First-principles data

- trigonal Cd2CaP2 in P-3m1, trigonal, ε_biax = -1% in the (0001) plane: GLLB-SC hole effective mass (harmonic mean over directions) 0.242 m_e